When Au4 Co1 Sc5 (P4/mmm, No. 123) is calculated with r²SCAN, the Sc–Co nearest-neighbor distance is 2.79 Å and the Sc–Au nearest-neighbor distance is 2.92 Å.
We ran r2SCAN+U on Cr1 F6 Na1 (P-1, No. 2) and found that its Cr–F nearest-neighbor distance is 1.76 Å and its Na–F nearest-neighbor distance is 2.27 Å.